Task: estimate the PBE result for MgPb2S2Se [No. 44] (+1.5% biaxial strain in the (100) plane).
Answer: average electron effective mass 0.24 m0

Q: What does PBEsol give for monoclinic tungsten trioxide [No. 14] (+2% uniaxial strain along [010]) (remark: doubtful)?
A: The average electron effective mass is 0.38 m0.
Experiment gives unstrained WO3 (P21/c) an electron mass of 0.9 m_e (298 K, approximate value).

Q: What does GLLB-SC give for a sheet of SnSSe (+2.4% uniaxial strain along a shortest lattice vector)?
A: The average electron effective mass is 0.37 m0.

Task: estimate the AM05 result for GeSi2N4 [No. 160] (+2.4% uniaxial strain along [1-100]).
Answer: average electron effective mass 0.38 m0

Task: estimate the GLLB-SC result for PbBi2Sb2Te7 [No. 156].
Answer: average electron effective mass 0.14 m0

Task: estimate the PBEsol+D3 result for As4P3Cl3 [No. 7].
Answer: average electron effective mass 0.52 m0

Q: What does rev-vdW-DF2 give for AlB2N3 [Amm2]?
A: The average electron effective mass is 0.49 m0.

Task: estimate the r2SCAN result for Pb2HfZrO6 [No. 123] (remark: doubtful).
Answer: average electron effective mass 0.29 m0

Task: estimate the PBE result for Ta3NbO10 [No. 6] (at 10 GPa).
Answer: average electron effective mass 0.52 m0

Task: estimate the GFN1-xTB (tight binding) result for GeSi7 [No. 38] (-1% biaxial strain in the (100) plane) (remark: doubtful: the gap is so narrow that the bands may be inverted).
Answer: average electron effective mass 0.29 m0

Q: What does GLLB-SC give for SnPbHf2O6 [Amm2]?
A: The average electron effective mass is 0.39 m0.

Q: What does PBE give for BeZn3S4 [No. 156]?
A: The average electron effective mass is 0.21 m0.

Q: What does PBE give for Mg6ZnO7 [No. 166] (+0.8% uniaxial strain along [0001])?
A: The average electron effective mass is 0.42 m0.

Task: estimate the mBJ result for Hf2ZrTiS8 [No. 111] (remark: doubtful).
Answer: average electron effective mass 1.08 m0

Q: What does r2SCAN give for corundum-type Mg4Ta2O9 (-1.2% biaxial strain in the (11-20) plane)?
A: The average electron effective mass is 1.18 m0.

Q: What does PBEsol+D3(BJ) give for Cd5Se4Te [No. 119]?
A: The average electron effective mass is 0.05 m0.